## ordered Cs₀.₄Li₀.₆I [Immm]
r2SCAN+rVV10 results
magnetic moment per atom: 0.00 Bohr magnetons per atom